First-principles data

Cu3As2O8 [P-1], Si substituting for As, 1 in 4 by r2SCAN (remark: not the ground state) -> lattice constant a 4.958 Å, lattice constant b 5.449 Å, lattice constant c 6.336 Å, mean distance from the doped site to its 4 nearest neighbours 1.640 Å, change in volume per atom -2.686 %
ZrRuPdGa [I-4m2], (100) surface, 4.2 Å film by r2SCAN+D3(BJ)-ATM -> work function 3.90 eV
Sr3HfGe2O9 [P-3m1], S substituting for O (next to 1 Ge and 1 Hf), 1 in 27 by HSE06 -> substitution energy 4.40 eV
Ti4FeNi [Cmmm] by PBEsol+DMFT -> largest lasting moment of a d shell in the paramagnet 0.247 μB, largest instantaneous moment of a d shell 1.708 μB, mass enhancement of the quasiparticles 1.286
hexagonal ordered InSe0.5S0.5 [P63mc, no. 186], freestanding sheet, 4 ML by LDA -> hole mass (harmonic mean over directions) 2.867 m_e
orthorhombic CoIr5NiRu5 [Imm2, no. 44] by PET-OMat-S (machine-learned potential) -> formation energy 0.03 eV per atom
orthorhombic RaLi2GeTe2Se2 [Fmm2, no. 42] by PBEsol -> hole mass (harmonic mean over directions) 0.664 m_e, energy of mixing from Li2RaGeSe4 and Li2RaGeTe4 in the I-42m structure 11.54 meV/atom
hexagonal Gd2O3(11-20) surface [P-3m1, no. 164], 5.6 Å thick layer by PBEsol -> surface energy 1.46 J/m²
orthorhombic Al3InPSb3 [Pmm2, no. 25], neutral Sb-site vacancy (V_Sb) (site 2 of 3), 32-atom simulation cell by HSE06 -> net spin moment of the cell 0.999 μB, largest spin moment on one atom 0.067 μB
tetragonal CoRuZrSc [P4mm, no. 99], La dopant on a Sc site (La_Sc), on 1 of 8 sublattice sites by r2SCAN -> density of states within about 0.4 eV of the Fermi level 0.428 states/eV per atom, spin polarisation near the Fermi level 22.43 %, net spin moment of the cell 4.396 μB, largest spin moment on one atom 1.314 μB
K4CdBi2 [R-3m] by PBEsol -> lowest optical phonon at the zone centre (negative if imaginary) 17.30 cm⁻¹
monoclinic CrInScF6 [C2, no. 5], neutral F-site vacancy (V_F) (site 3 of 3), 27-atom simulation cell by PBEsol -> net spin moment of the cell 13 μB, largest spin moment on one atom 3.434 μB
SmTlS2 [R-3m], (11-20) surface, 4.1 Å film by PBEsol -> density of states within about 0.2 eV of the Fermi level 2.115 states/eV per atom, spin polarisation near the Fermi level 98.58 %, largest spin moment on one atom 5.252 μB
NiAlGe [F-43m], (110) surface, 5.9 Å film by PBEsol -> work function 4.66 eV
orthorhombic CoCa2C2N2 [Ibam, no. 72], Al dopant on a Co site (Al_Co), on 1 of 4 sublattice sites by MACE-MPA-0 (machine-learned potential) -> substitution energy 1.82 eV
rhombohedral Hg3CdSe2Te2 [R3m, no. 160], neutral Hg-site vacancy (V_Hg) (next to 1 Se and 3 Te), 32 atoms per supercell, pure elements as reference by r2SCAN (remark: doubtful) -> formation energy 1.35 eV